First-principles data

r²SCAN run on Rh (Fm-3m), Ni migration by the vacancy mechanism, on Rh's site, paired with a vacancy of Rh finished: Bader charge of Ni (at the transition state) = 0.21 e, magnetic moment of Ni (at the transition state) = 0.77 μB, relaxation volume (at the transition state) = -4.9 Å³, shortest Ni-Rh distance (at the transition state) = 2.38 Å
r2SCAN on r2SCAN+rVV10 geometries run on bare NiAl(110) surface, surface Ni atom (bonded to 6 Al and 3 Ni, and to S of the adsorbate; 0.1 Å above the adsorbate-free surface's top heavy atom) beside reacted SF6 (split into F3S (on Ni) and 3 × F (on Al)), surface coverage 1.08 nm⁻² (remark: other products may be lower) finished: Bader charge of Ni (ground state) = -1.28 e, Bader charge of Ni (with the core hole, counting its charge) = -0.70 e
r2SCAN on r2SCAN+rVV10 geometries run on bare NiSi(010), in the setting Pnma, whose b is the shortest axis, surface Ni atom (bonded to 4 Si, and to Cl of the adsorbate; 0.2 Å above the adsorbate-free surface's top heavy atom; one of 2 alike) beside reacted WOCl4 (split into Cl3OW (on Ni and Si) and Cl (on Si)), coverage 0.89 per nm² (remark: the thin slab distorts; the surface is metastable, as it has a lower form; other products may be lower) finished: Bader charge of Ni (ground state) = -0.29 e, Bader charge of Ni (with the core hole, counting its charge) = 0.06 e
r²SCAN run on titanium nitride (No. 225), vacancy-assisted Ni migration, N-site substitutional–vacancy pair, vacancy also on the N site finished: Bader charge of Ni (at the transition state) = -0.97 e, magnetic moment of Ni (at the transition state) = 0.0 μB, relaxation volume (at the transition state) = 13.7 Å³, shortest Ni-N distance (at the transition state) = 1.86 Å, shortest Ni-Ti distance (at the transition state) = 2.24 Å
r²SCAN run on Ta4N3 (I4/mmm), Ni migration by the interstitial mechanism, an ordered alloy finished: Bader charge of Ni (in the lowest state) = -1.40 e, magnetic moment of Ni (in the lowest state) = 0.0 μB, relaxation volume (in the lowest state) = 10.6 Å³, shortest Ni-Ta distance (in the lowest state) = 2.25 Å
r²SCAN run on Ni interstitial in a-CaMgSi₂O₆, q = 0, cell-to-cell mean (remark: a learned potential made the glass) finished: Bader charge of Ni (at the transition state of migration) = 0.06 e, net spin moment (at the transition state of migration) = 0 μB, distance from Ni to its nearest atom (at the transition state of migration) = 1.88 Å, strain energy of the glass (at the transition state of migration) = 1.01 eV
r2SCAN+rVV10 run on one Ni atom on free-standing monolayer 1H-WSe2 with two Se vacancies, one in each face and as close as they can be, where it lands finished: Bader charge of Ni = -0.07 e, Hirshfeld moment of Ni = 0.00 μB, net spin moment = 0 μB, shortest Ni-W distance = 2.46 Å
r²SCAN run on scandium trialuminide (No. 221), vacancy-assisted Ni migration, Al-site substitutional–vacancy pair, vacancy also on the Al site finished: Bader charge of Ni (at the transition state) = -1.31 e, magnetic moment of Ni (at the transition state) = 0.0 μB, relaxation volume (at the transition state) = -2.9 Å³, shortest Ni-Al distance (at the transition state) = 2.61 Å, shortest Ni-Sc distance (at the transition state) = 2.84 Å
r²SCAN run on tantalum carbide (No. 225), vacancy-assisted Ni migration, C-site substitutional–vacancy pair, vacancy also on the C site finished: Bader charge of Ni (at the transition state) = -1.05 e, magnetic moment of Ni (at the transition state) = 0.0 μB, relaxation volume (at the transition state) = 10.9 Å³, shortest Ni-C distance (at the transition state) = 1.95 Å, shortest Ni-Ta distance (at the transition state) = 2.34 Å
r²SCAN run on tungsten disilicide (No. 139), diffusion of interstitial Ni finished: Bader charge of Ni (in the lowest state) = -2.36 e, magnetic moment of Ni (in the lowest state) = 0.0 μB, relaxation volume (in the lowest state) = 15.5 Å³, shortest Ni-Si distance (in the lowest state) = 2.05 Å, shortest Ni-W distance (in the lowest state) = 2.59 Å
r²SCAN run on titanium disilicide (No. 70), vacancy-assisted Ni migration, replacing titanium, with a titanium-site vacancy as its partner, axes labelled in order of increasing length a, b, c finished: Bader charge of Ni (at the transition state) = -0.25 e, magnetic moment of Ni (at the transition state) = 0.0 μB, relaxation volume (at the transition state) = 0.3 Å³, shortest Ni-Si distance (at the transition state) = 2.37 Å, shortest Ni-Ti distance (at the transition state) = 3.05 Å
r²SCAN run on tantalum (No. 229), Ni(Ta) finished: Bader charge of Ni = -0.93 e, magnetic moment of Ni = 0.0 μB, relaxation volume = -7.4 Å³, shortest Ni-Ta distance = 2.82 Å
r2SCAN+rVV10 run on one Ni atom on free-standing monolayer 1T-PtS2 with one S vacancy in the upper face, where it lands from above finished: Bader charge of Ni = 0.38 e, Hirshfeld moment of Ni = 0.00 μB, net spin moment = 0 μB, shortest Ni-Pt distance = 2.39 Å
r2SCAN+rVV10 run on lone Ni adatom on a suspended h-BN sheet, one layer thick, with a tetravacancy of one N and its three neighbours, its 6 edge atoms each saturated with one H, adsorbed state, relaxed finished: Bader charge of Ni = 0.03 e, Hirshfeld moment of Ni = 1.70 μB, net spin moment = 2 μB, shortest Ni-B distance = 2.15 Å, shortest Ni-N distance = 2.22 Å
r²SCAN run on an extra Ni atom in amorphous Ni60Nb40, relaxed from the largest voids, mean over sites (remark: a learned potential made the glass) finished: Bader charge of Ni (at rest) = -0.61 e, Bader volume of Ni (at rest) = 12.7 Å³, magnetic moment of Ni (at rest) = 0.0 μB, distance from Ni to its nearest atom (at rest) = 2.35 Å
r2SCAN on r2SCAN+rVV10 geometries run on bare RuAl(110) surface, Ni atom (bonded to 4 C, and to Al and 2 Ru of the surface) of intact adsorbed NiCp2, surface coverage 1.00 nm⁻² (remark: partly dissociated, with a bond stretched by over 18%) finished: Bader charge of Ni (ground state) = 0.06 e, Bader charge of Ni (with the core hole, counting its charge) = 0.23 e, adsorbate's gain of Bader electrons with the core hole (which overstates the charge transfer) = 0.82
r²SCAN run on interstitial Ni solute atom in hydrogenated amorphous silicon carbonitride SiCN:H (39% H), q = 0, cell-to-cell mean (remark: the glass is a bond-switching model; a saddle is unconfirmed) finished: Bader charge of Ni (at the transition state of migration) = 0.09 e, net spin moment (at the transition state of migration) = 0 μB, distance from Ni to its nearest atom (at the transition state of migration) = 1.65 Å, strain energy of the glass (at the transition state of migration) = 0.99 eV
r2SCAN+rVV10 run on one Ni adatom on unsupported graphene with one missing C atom, under 6% biaxial tension, adsorbed state, relaxed finished: Bader charge of Ni = 0.63 e, Hirshfeld moment of Ni = 0.00 μB, net spin moment = 0 μB, shortest Ni-C distance = 1.83 Å
r²SCAN run on titanium diboride (No. 191), vacancy-assisted Ni migration, Ti-site substitutional–vacancy pair, vacancy also on the Ti site finished: Bader charge of Ni (at the transition state) = 0.15 e, magnetic moment of Ni (at the transition state) = 0.0 μB, relaxation volume (at the transition state) = 3.5 Å³, shortest Ni-B distance (at the transition state) = 2.10 Å, shortest Ni-Ti distance (at the transition state) = 2.55 Å
r²SCAN run on dimolybdenum nitride (No. 141), diffusion of interstitial Ni finished: Bader charge of Ni (at the transition state) = -0.15 e, magnetic moment of Ni (at the transition state) = 0.0 μB, relaxation volume (at the transition state) = 14.9 Å³, shortest Ni-N distance (at the transition state) = 2.03 Å, shortest Ni-Mo distance (at the transition state) = 2.16 Å
r²SCAN run on TiAlN₂ (No. 141), diffusion of interstitial Ni, alloy with an ordered atomic arrangement finished: Bader charge of Ni (at the transition state) = -0.10 e, magnetic moment of Ni (at the transition state) = 0.0 μB, relaxation volume (at the transition state) = 18.4 Å³, shortest Ni-N distance (at the transition state) = 1.74 Å, shortest Ni-Al distance (at the transition state) = 2.00 Å, shortest Ni-Ti distance (at the transition state) = 2.02 Å
r²SCAN run on Ni interstitial in hydrogenated amorphous silicon nitride (a-SiN:H, 20 at.% H), defect charge -1, energetically preferred site of each cell, arithmetic mean over cells (remark: the glass is a bond-switching model; the guest binds to a flaw of the glass in some cells) finished: Bader charge of Ni = 0.26 e, net spin moment = 1 μB
r²SCAN run on tantalum nitride (No. 187), vacancy-assisted Ni migration, N-site substitutional–vacancy pair, vacancy also on the N site finished: Bader charge of Ni (at the transition state) = -1.07 e, magnetic moment of Ni (at the transition state) = 0.0 μB, relaxation volume (at the transition state) = 11.3 Å³, shortest Ni-Ta distance (at the transition state) = 2.27 Å, shortest Ni-N distance (at the transition state) = 2.94 Å
r²SCAN run on hafnium nitride (No. 225), vacancy-assisted Ni migration, N-site substitutional–vacancy pair, vacancy also on the N site finished: Bader charge of Ni (at the transition state) = -1.02 e, magnetic moment of Ni (at the transition state) = 0.0 μB, relaxation volume (at the transition state) = 12.3 Å³, shortest Ni-Hf distance (at the transition state) = 2.16 Å, shortest Ni-N distance (at the transition state) = 2.28 Å
r²SCAN run on an extra Ni atom in amorphous Al2O3, charge 0, mean over cells (remark: a learned potential made the glass) finished: Bader charge of Ni (at the transition state of migration) = -0.04 e, net spin moment (at the transition state of migration) = 0 μB, distance from Ni to its nearest atom (at the transition state of migration) = 1.92 Å, strain energy of the glass (at the transition state of migration) = 1.47 eV
rev-vdW-DF2 run on Ni adatom on free-standing 1H-TaS₂ monolayer with a Ta monovacancy, adsorbed state, relaxed finished: Bader charge of Ni = 0.40 e, Hirshfeld moment of Ni = 0.00 μB, net spin moment = 0 μB, shortest Ni-S distance = 2.25 Å, shortest Ni-Ta distance = 2.79 Å